Calculated properties

Co2NiGe3 (space group C2/m) / rVV10 / D(E) averaged from about 0.2 eV below to about 0.2 eV above E_F: 0.601 states/eV per atom
SnNi6Nb (space group P4/mmm) / BEEF-vdW / V/N: 12.9 Å³/atom
PdPtHf4 (space group P4/mmm), uniaxial [001] strain of -2.4% / r2SCAN meta-GGA / unit-cell parameter a: 3.316 Å / unit-cell edge length c: 10.43 Å / density: 14.70 g/cm^3 / ⟨d_NN⟩: 2.865 Å / shortest bond length from Pd to its first coordination sphere: 2.872 Å / longest Pd bond length in the first coordination shell: 2.872 Å
Co3ScC (space group Pm-3m) / r2SCAN meta-GGA / incompressibility: 231 GPa
PbBi2CdO6 (space group R3) / HSE06 hybrid DFT (remark: without LO-TO splitting) / maximum zone-center phonon frequency (no LO-TO splitting): 579 cm^-1
MoCr7 (space group I4/mmm) / DFT (PBEsol) / lowest optical phonon frequency at Γ (imaginary shown as negative): 173.8 cm^-1
InAgNi2 (space group P4/mmm) / DFT (PBEsol) / lowest optical phonon frequency at Γ (imaginary shown as negative): 104.6 cm^-1
Nb2Ta2CN (space group Imm2) / DFT (PBEsol) / V/N: 13.6 Å³/atom
Pt2La2IBr (space group C2/m) / r2SCAN+D3(BJ)-ATM (remark: doubtful) / effective mass of electrons: 1.98 m₀
AuScO2 (space group R-3m) / SevenNet-0 (machine-learned potential) (remark: without LO-TO splitting) / maximum zone-center phonon frequency (no LO-TO splitting): 641 cm^-1
Zr3CN (space group R-3) / r2SCAN meta-GGA / unit-cell parameter a: 5.697 Å / unit-cell edge length c: 15.97 Å / density: 6.651 g/cm^3 / ⟨d_NN⟩: 2.289 Å
AlMnV (space group I4mm) / PBEsol+DMFT / calculated E_g: 0.00 eV